## 4H-carborundum, carbon-site copper (CuC), 4H polytype, C k site, charge state +3, Cu relaxed off-site, free-carrier scattering neglected, defect concentration 1×10²⁰ cm⁻³, directionally averaged
HSE06 (partly with r2SCAN force constants) + T-matrix and Boltzmann transport results
remark: the same calculation in r2SCAN missed its lab check on dopants that give free carriers; the defect's scattering is probably a little low; may not be converged in the phonon mesh; from a small supercell, whose images affect the defect strongly
lattice thermal conductivity at 300 K with defect scattering from force-constant changes only: 181 W m-1 K-1